DFT results

crystal & case & method & remark & result \\
\hline
bare, unpassivated (0001) surface of the α polymorph of Al2O3 & surface Al atom (bonded to 3 O and H; 0.4 Å above the adsorbate-free surface's top heavy atom) beside intact adsorbed SiH2I2, adsorbed at a surface density of 0.73 × 10¹⁴ per cm² & r2SCAN+rVV10 & at best metastable, as a reacted form is lower & shortest Al–O bond 1.69 Å; max. Al-O bond distance 1.82 Å; d(Al–H) 1.78 Å \\
silanol-terminated SiO2 (α-cristobalite, (101) face) with 4.9 single ≡Si–OH sites per nm² & Al atom (in C4H10AlO4; bonded to 2 O, and to 2 O of the surface) of the adsorbed product of the step O-AlMe(OiPr)* + O3 → O-Al(OiPr)(OOOMe)* (earlier: AlMe2(OiPr) monomer binds at O-H and loses Me as CH4), adsorbed at a surface density of 0.61 × 10¹⁴ per cm² & r2SCAN+rVV10 & the product may have lower forms & shortest Al–O bond 1.72 Å; max. Al-O bond distance 1.79 Å; shortest adsorbate–surface Al–O distance 1.71 Å; Al-O bond length to surface (max) 1.88 Å; height z (z = 0 at the top heavy atom of the adsorbate-free surface) 0.8 Å \\